r2SCAN+rVV10 predicts that the Ag_Cu defect in Cu₂CdSnSe₂Te₂ (space group Fmm2) (site fraction 1/8) has a mean density of states in a window of roughly ±0.4 eV centred on E_F of 0.114 states/eV per atom. DFT (r2SCAN) gives the Cr_Si defect in MnFe₂Si (space group Fm3̄m) (site fraction 1/8) (remark: doubtful) a mean density of states in a window of roughly ±0.4 eV centred on E_F of 0.644 states/eV per atom, a spin polarization P close to the Fermi level of 77.41 %, a net μ_spin per cell of 26 μ_B and a highest spin moment of any atom of 3.068 μ_B. r2SCAN+D4 gives the Cd_Al defect (site 1 of 2) in AgCu₁₅Al₄ (space group P4/mmm) (Cd doping level: 25%) a mean density of states in a window of roughly ±0.4 eV centred on E_F of 0.303 states/eV per atom. TM predicts that a neutral Fe interstitial in YFePdSi2 (space group I-4m2) (25-atom cell) has a mean density of states in a window of roughly ±0.4 eV centred on E_F of 0.586 states/eV per atom. hybrid DFT (HSE06) predicts that the neutral Ga_Pd defect in PdNi₃Ga₃Al (space group R3) (32 atoms/cell) has a mean density of states in a window of roughly ±0.4 eV centred on E_F of 0.160 states/eV per atom. mBEEF gives MgHfAl2 (space group P4/mmm) a mean density of states in a window of roughly ±0.4 eV centred on E_F of 0.322 states/eV per atom. hybrid DFT (HSE06) gives the neutral v_Rb defect in Rb₂TcF₆ (space group P3̄m1) (27 atoms/cell) (remark: doubtful: the average over energy may be far from the value at the Fermi level itself, and can even change the other way) a mean density of states in a window of roughly ±0.4 eV centred on E_F of 0.361 states/eV per atom. DFT (r2SCAN) predicts that CeNi₂Al₃ (space group P6/mmm) has a mean density of states in a window of roughly ±0.4 eV centred on E_F of 1.238 states/eV per atom. hybrid DFT (HSE06) gives a neutral O vacancy (next to 1 Fe and 1 Zr) in Sr3ZrFe2O9 (space group P-3m1) (45-atom cell) a mean density of states in a window of roughly ±0.4 eV centred on E_F of 0.018 states/eV per atom, a net μ_spin per cell of 26 μ_B and a highest spin moment of any atom of 3.997 μ_B. HSE12s gives the Cd_Al defect in Y₃CuAl₃Si₂ (space group P31m) (site fraction 1/9) a mean density of states in a window of roughly ±0.4 eV centred on E_F of 0.350 states/eV per atom. r2SCAN+SOC predicts that the neutral Pt_Pd defect (14-fold site) in BaPt₄Pd₈ (space group C2/m) (26 atoms/cell) has a mean density of states in a window of roughly ±0.4 eV centred on E_F of 1.095 states/eV per atom. hybrid DFT (HSE06) gives CeRu₂P₂ (space group I4/mmm) a mean density of states in a window of roughly ±0.4 eV centred on E_F of 0.366 states/eV per atom. DFT (PBEsol) predicts that ScNbPd₆ (space group P4/mmm) has a mean density of states in a window of roughly ±0.4 eV centred on E_F of 0.456 states/eV per atom. r2SCAN-L predicts that Ca₃FeO (space group Pm3̄m) has a mean density of states in a window of roughly ±0.4 eV centred on E_F of 1.276 states/eV per atom, a spin polarization P close to the Fermi level of -60.89 % and a highest spin moment of any atom of 2.769 μ_B. r2SCAN+rVV10 predicts that Ni₇Cu₅ (space group Pmm2) has a mean density of states in a window of roughly ±0.4 eV centred on E_F of 0.882 states/eV per atom, a spin polarization P close to the Fermi level of -62.25 % and a highest spin moment of any atom of 0.691 μ_B. DFT (r2SCAN) predicts that the neutral Ge_Mg defect (site 2 of 3) in Sr₂Mg₄InGe₃ (space group P4̄m2) (30 atoms/cell) has a mean density of states in a window of roughly ±0.4 eV centred on E_F of 0.219 states/eV per atom. r2SCAN+SOC gives Pd₂TeSe₆ (space group P3̄1m) a mean density of states in a window of roughly ±0.4 eV centred on E_F of 0.469 states/eV per atom. DFT (PBEsol) gives the neutral v_Ni defect (site 2 of 4) in TiNi₉Si₂ (space group P4/mmm) (48 atoms/cell) a mean density of states in a window of roughly ±0.4 eV centred on E_F of 0.601 states/eV per atom. DFT (PBEsol) predicts that FePdTe₄ (space group P2/m) has a mean density of states in a window of roughly ±0.4 eV centred on E_F of 0.718 states/eV per atom, a spin polarization P close to the Fermi level of -25.51 % and a highest spin moment of any atom of 0.618 μ_B. DFT (r2SCAN) gives the C_B defect (next to 2 B) in Mo₃NiB₃ (space group Cmcm) (site fraction 1/18) a mean density of states in a window of roughly ±0.4 eV centred on E_F of 0.371 states/eV per atom. AM05 gives SrPt₃Ga₂ (space group P6/mmm) (remark: doubtful) a mean density of states in a window of roughly ±0.4 eV centred on E_F of 0.235 states/eV per atom. DFT (PBEsol) predicts that the Sb_Sn defect in Zr₆PdSn₂ (space group P31m) (site fraction 1/6) has a mean density of states in a window of roughly ±0.4 eV centred on E_F of 0.956 states/eV per atom. DFT (r2SCAN) gives V substituting for Ti in HfTiIr4Zn2 (space group P4/mmm) (1 in 4) a mean density of states in a window of roughly ±0.4 eV centred on E_F of 0.365 states/eV per atom. DFT (PBEsol) predicts that the Si_Ir defect in BaIr₂ (space group P4₃32) (site fraction 1/16) has a mean density of states in a window of roughly ±0.4 eV centred on E_F of 0.563 states/eV per atom.